Simulation summary

crystal; symmetry; theory; ΔE_f [eV atom⁻¹]
titanium osmium silicide (Ti₄Os₇Si₆); Im-3m; DFT-PBE; -0.55
CeNH; R-3m; DFT-r2SCAN; -1.19
ScOsB2; Pnma; DFT-r2SCAN; -0.74
CNCl3; Pnma; r2SCAN+D4; 0.04